Computed values

With RPBE on rescaled r2SCAN geometries, we obtain for F in an interstitial position (F_i) in copper (Fm-3m) (ground-state site, F source gas: F2) (remark: not checked against measurements) a solution energy E_sol excluding zero-point energy of 0.42 eV and a solution energy including r2SCAN zero-point energy of 0.46 eV.
Calculations on Hf0.5Zr0.5O2 with the monoclinic P21/c structure, N incorporated on 3.12% of anion sites, O-site vacancies (1.56%) providing charge compensation (Hf16Zr16O61N2 SQS supercell, one configuration, matched to the polar phase's (001) plane at +2% biaxial strain, own lowest-energy orientation) with r2SCAN+rVV10 yield a V per cation of 34.87 Å³ and a σ∥ (mean in-plane stress, tensile positive) of -0.2 GPa.